Formula	Symmetry	System	Functional	Remark	Result
Ti3Pt4Si4	C2/m	neutral Pt-on-Ti antisite (13-fold site), 33-atom cell, from the pure elements	r²SCAN+SOC	doubtful: it includes the strain energy of another functional's geometry	defect formation energy 1.75 eV
Mg3Pt2PdGa3	P-62m, hexagonal	(10-10) surface, 12.0 Å film	HSEsol	-	calculated band gap 0.00 eV
Pb2SeTe	Pmmn, orthorhombic	point defect Pb_Te⁰, 32-atom cell, from the pure elements	r2SCAN	doubtful	defect formation energy 2.20 eV
TaSi2C3	Cm, monoclinic	point defect V_Si⁰ (site 4 of 4), 36-atom cell, from the pure elements	r2SCAN	-	defect formation energy 2.60 eV
Ba2SeTe	Pmmn	-	HSEsol	-	calculated smallest direct gap 2.345 eV
LT-TiPtGe	-	point defect Gd_Ti, 1 in 8	r2SCAN	doubtful	net spin moment of the cell 7.88 μB; largest spin moment on one atom 7.087 μB
Ti4AlSiN2	P-6m2, hexagonal	point defect N_Si⁰, 32-atom cell	MVS	-	density of states within about 0.4 eV of the Fermi level 0.413 states/eV per atom
La8AgCu2	C2/m, monoclinic	(110) surface, 5.0 Å film	N12	-	work function 2.41 eV
post-perovskite NaCoF3	-	(110) surface, 5.7 Å film	PBEsol	-	ionization potential 4.19 eV
Zn2TaN3	Cmc21, orthorhombic	(100) surface, 4.9 Å film	SCAN+rVV10	doubtful: it includes the strain energy of another functional's geometry	surface energy 1.33 J/m²
ZrMoSi4C6	Pmm2, orthorhombic	point defect C_Si⁰ (site 3 of 4), 48-atom cell, from the pure elements	HSE06	doubtful: it includes the strain energy of another functional's geometry	defect formation energy 4.66 eV
SnCl2	C2/m	sheet, 2 layers	HSE06	-	mean electron mass 0.81 electron masses